La2CdSi(010) surface (Amm2), film 4.5 angstroms in thickness | PBE | vacuum work function: 2.8 eV